trigonal IrCo4Ni3 (P3m1)
functional: GGA-PBEsol
lowest optical phonon at the zone centre (negative if imaginary): 51.49 cm⁻¹

hexagonal SrCaCu4Al6 (P6/mmm)
functional: vdW-DF3-opt1
calculated band gap: 0.00 eV

Cs2NbClI5 (I4mm), F substituting for Cl, 1 in 4
functional: HSE
substitution energy: -2.09 eV

(100) orthorhombic PbSnS2 surface (Pmmn), slab thickness = 4.1 Å
functional: WC
calculated band gap: 1.47 eV
measured: bulk PbSnS2 (Pnma): optical gap = 1.05 eV

SrS3, film, in (100) orientation,, roughly 13 Å in thickness, outermost S sites occupied by O
functional: BEEF-vdW
remark: doubtful: the cells may differ in a second way, such as a distortion that only some of them made, so their differences needn't come from the stated change
ionization potential: 4.85 eV

ZrTeHI, Se_Te in a sheet, site fraction 1/9
functional: GAM
remark: doubtful
ionization potential: 4.36 eV

hexagonal ZrNbAlC (P63mc), Ge_Al, site fraction 1/8
functional: HSE
density of states within about 0.4 eV of the Fermi level: 0.273 states/eV per atom

(110) cubic AcSCl surface (F-43m), slab thickness = 22.1 Å
functional: TASK
ionization potential: 5.07 eV

hexagonal V5P3 (P63/mcm), C_P, site fraction 1/12
functional: HSE03+SOC
density of states within about 0.4 eV of the Fermi level: 0.621 states/eV per atom

orthorhombic VCoNi3Si7 (Amm2), Sb_Si (site 3 of 5), site fraction 1/14
functional: HSE
substitution energy: 1.81 eV

trigonal Cd5Zn3Se8 (P3m1), neutral V_Se (site 1 of 8), 48 atoms per supercell, pure elements as reference
functional: r²SCAN
defect formation energy: 2.87 eV

cubic Sn4Te3Se (Pm-3m)
functional: HSE
remark: doubtful: it includes the strain energy of another functional's geometry
energy of mixing from SnTe and SnSe in the Fm-3m structure: 18.35 meV/atom